1. HoCoNi2B2 (Cmmm), partner: Mg(0001): r2SCAN work of adhesion to Mg(0001) by r2SCAN 2.89 J/m², wetting ratio with Mg(0001) by r2SCAN 2.37
2. PrHS (P63/mmc): HSE06 (remark: 4f levels left out) theoretical band gap 2.88 eV
3. I41md TaP(001) on P63mc GaN(10-10): r²SCAN+rVV10 with HSE06 band edges (remark: this method failed a lab check: a barrier's change between two metals on one substrate) electron barrier 1.04 eV, hole barrier 2.16 eV
4. Hf3Nb2Al3N (P63/mcm): PBEsol energy of formation -0.73 eV per atom